Calculated properties

compound, space group, theory, result, measured
As₂S₃, C2, r2SCAN+rVV10, density 3.40 g/cm^3; decomposition energy ΔEd (compound minus competing phases) 9 meV atom⁻¹; cohesion energy 3.23 eV atom⁻¹, "As2S3 (phase not stated): density 3.46 g/cm³, cohesive energy 3.32 eV per atom (heats of formation)"
CsTiO(NO₃)₃, P2₁, r2SCAN+rVV10, bulk modulus 15 GPa, -